Computed values

| compound | symmetry | theory | result |
|---|---|---|---|
| CuFePd₃ | Cmcm, orthorhombic | DFT (r2SCAN) | net spin moment 0.8 μB per atom |
| Cu₄GeS₆Si | P1, triclinic | PET-OMat-S (machine-learned potential) | formation energy from the elements -0.4 eV per atom |